Simulation summary

Re2TcC (P-3m1, #164)
functional: GGA-PBE
magnetic moment: 0.0 μB per atom

VWC2 (P63/mmc, #194)
functional: r²SCAN
largest atomic moment: 0.80 μB
magnetisation: 0.30 T
size of the spin polarisation at Fermi level: 89 %
lead of parallel spins over the best other order: 26.3 meV per magnetic atom

Mn7O6Br2 (P-4m2)
functional: r2SCAN+U
calculated least direct gap: 0.86 eV

V4W3Os5 (P4/mmm, #123)
functional: r²SCAN
density: 16.66 g/cm³
cohesive energy: 7.08 eV/atom
states at Fermi level: 0.63 per eV per atom

FrTaCl6 (C2/c, #15)
functional: rev-vdW-DF2
density: 4.37 g/cm³
energy above competing phases: -85 meV/atom

Y2GeI2 (P-3m1, #164)
functional: r2SCAN+D4
formation energy: -1.4 eV per atom

Na3TeF (Pm-3m, #221)
functional: GGA-PBE
magnetic moment: 0.0 μB per atom

TlAg2VO4 (I-42m, #121)
functional: r²SCAN
density: 7.11 g/cm³
energy above competing phases: 1 meV/atom
cohesive energy: 4.39 eV/atom

K2CaCoF6 (P4/mmm, #123)
functional: r2SCAN+U
density: 3.17 g/cm³
energy above competing phases: 32 meV/atom

RhVCl6 (Fdd2, #43)
functional: GGA-PBE
density: 3.10 g/cm³
energy above competing phases: 22 meV/atom
cohesive energy: 3.43 eV/atom

PbCN2 (Pnma, #62)
functional: r2SCAN+rVV10
mass that the first step takes up as O2: 12.9 %

Ta3Ni2C3 (I4/mmm, #139)
functional: r²SCAN
volume: 11 Å³ per atom

KScW2O8 (P2/c, #13)
functional: HSE
calculated least direct gap: 4.76 eV

Ti3TaC4 (Pm-3m, #221)
functional: r²SCAN
density: 7.43 g/cm³
energy above competing phases: 0 meV/atom
cohesive energy: 7.52 eV/atom
states at Fermi level: 0.21 per eV per atom

CoTiVS4 (Cm, #8)
functional: r²SCAN
volume: 16 Å³ per atom

LiAlS2 (Pna21, #33)
functional: a learned potential, harmonic, on a structure that the potential relaxed and DFT didn't
lowest optical phonon at Γ (negative if imaginary) by a learned potential: 97 cm⁻¹
highest phonon at Γ without the LO shift by a learned potential: 484 cm⁻¹
lowest phonon among the waves that double the cell (negative if imaginary) by a learned potential: 74 cm⁻¹
most imaginary phonon (negative, or 0 if there is none) by a learned potential: 0 cm⁻¹
top of the phonon spectrum by a learned potential: 548 cm⁻¹
mean phonon frequency by a learned potential: 298 cm⁻¹

KMg2Au3 (P6/mmm, #191)
functional: r²SCAN
density: 8.32 g/cm³
energy above competing phases: 109 meV/atom
cohesive energy: 2.82 eV/atom
states at Fermi level: 0.29 per eV per atom

SrTaBO5 (C2/c)
functional: HSE
magnetic moment: 0.0 μB per atom

YCuMgTe3 (R3m)
functional: r²SCAN
magnetic moment: 0.0 μB per atom

Mg2NiRu3Sn2 (R3m)
functional: r²SCAN
calculated band gap: 0.0 eV

Cs2BeHfO4 (I-4, #82)
functional: r²SCAN
volume: 18 Å³ per atom

K2MnAs (P4/nmm, #129)
functional: r²SCAN
largest atomic moment: 4.02 μB
magnetisation: 0.00 T
size of the spin polarisation at Fermi level: 0.0 %
lead of parallel spins over the best other order: -309 meV per magnetic atom

Th2MoO4(PO4)2 (C2/c)
functional: r2SCAN+U
volume: 20 Å³ per atom

ZnMnO2 (Pna21, #33)
functional: r2SCAN+U
volume: 13 Å³ per atom